Simulation summary

Au3Cu3Sn5Sb (space group P3m1) was studied in LAK, where its DOS near E_F (about ±0.4 eV) equals 0.341 states/eV per atom.
NiAs-type NiTe (space group P63/mmc, hexagonal) was studied in WC, where its DOS near E_F (about ±0.4 eV) equals 0.626 states/eV per atom.